Simulation summary

Ti5Ge3C in P63/mcm by PBEsol -> N(E) within ~0.4 eV of EF 0.599 states/eV per atom
Zr6CN4O in #5, -1.5% biaxial strain parallel to (001) by HSE06 -> N(E) within ~0.4 eV of EF 0.241 states/eV per atom, strain-induced change in total energy 8.371 meV atom⁻¹, average of the two in-plane principal stresses (tension taken as positive) -7.409 GPa
Y2Cu4Bi5 in #139, at the lattice parameters of Y2Cu4Sb5 by r²SCAN -> N(E) within ~0.4 eV of EF 0.273 states/eV per atom
FeCoO4 in #44 by PBEsol -> N(E) within ~0.4 eV of EF 0.594 states/eV per atom, spin polarization P close to the Fermi level -8.55 %, maximum local spin moment 1.327 μ_B
Cu3AgAl3 in #1, ordered P1 structure with 50% unlike-atom pairs by r²SCAN -> N(E) within ~0.4 eV of EF 0.266 states/eV per atom
In4SnSb2Se in Aem2 by WC -> N(E) within ~0.4 eV of EF 0.115 states/eV per atom
Ni8PdAuSn2 in P-1, at 7.5 GPa by PBEsol -> N(E) within ~0.4 eV of EF 1.224 states/eV per atom
WV3S2Se6 in P3m1, on the lattice of WMo3S2Se6 by LDA -> N(E) within ~0.4 eV of EF 0.582 states/eV per atom, spin polarization P close to the Fermi level -3.75 %, maximum local spin moment 0.438 μ_B
Co6NiGe2Si2 in #156 by PBEsol -> N(E) within ~0.4 eV of EF 0.913 states/eV per atom, spin polarization P close to the Fermi level -23.22 %, maximum local spin moment 1.069 μ_B
In4NP2Sb in P3m1, P3m1 order with 10% unlike pairs by PBEsol -> N(E) within ~0.4 eV of EF 0.122 states/eV per atom, relative energy taking the P3m1 atomic ordering with 40% unlike-species pairs as zero -9.503 meV atom⁻¹
Ag2B in #71, under an applied pressure of 4 GPa by r²SCAN-L -> N(E) within ~0.4 eV of EF 0.420 states/eV per atom
Sc3TiC2 in #194, under an applied pressure of 6 GPa by PBEsol+SOC -> N(E) within ~0.4 eV of EF 1.195 states/eV per atom, maximum local spin moment 0.248 μ_B, maximum absolute site-resolved orbital moment m_orb 0.005 μ_B
Co6Li2CdSi3 in Cmmm, on the lattice of Co6Zn2CdSi3 by EV93 (remark: doubtful: the cells may be in different spin or electronic states, so their differences needn't come from the stated change) -> N(E) within ~0.4 eV of EF 0.743 states/eV per atom
CrWB8 in #31, under an applied pressure of 12 GPa by r²SCAN -> N(E) within ~0.4 eV of EF 0.098 states/eV per atom
Y6GeTe3Se2 in #12 by HISS -> N(E) within ~0.4 eV of EF 0.331 states/eV per atom
MoSiC2 in #160 by PBEsol -> N(E) within ~0.4 eV of EF 0.425 states/eV per atom
NbCu2CoAl2 in #51, uniaxially strained by -1% along [010] by HSE06 -> N(E) within ~0.4 eV of EF 0.378 states/eV per atom, strain-induced change in total energy 0.387 meV atom⁻¹, σ (uniaxial, tension positive) -0.994 GPa
MgNi2O5 in Cmcm, spins alternating (110) planes by vdW-DF -> N(E) within ~0.4 eV of EF 0.454 states/eV per atom, maximum local spin moment 0.954 μ_B
Pd4In3Sn3 in Pm by r²SCAN -> N(E) within ~0.4 eV of EF 0.348 states/eV per atom, configurational energy (P2/c ordering taken as zero) -4.428 meV atom⁻¹
Ag12Ga3Au in #42 by AM05 (remark: doubtful: the average over energy may be far from the value at the Fermi level itself, and can even change the other way) -> N(E) within ~0.4 eV of EF 0.289 states/eV per atom
Pb2CdSnTe4 in #66, uniaxially strained by -0.8% along [100] by mBEEF -> N(E) within ~0.4 eV of EF 0.090 states/eV per atom
Nb3Si5C8 in #156 by WC -> N(E) within ~0.4 eV of EF 0.349 states/eV per atom
HfZrCu2Ga2 in #164 by PBEsol -> N(E) within ~0.4 eV of EF 0.643 states/eV per atom
W2Sn3S3Se7 in #156 by HSE06 -> N(E) within ~0.4 eV of EF 0.153 states/eV per atom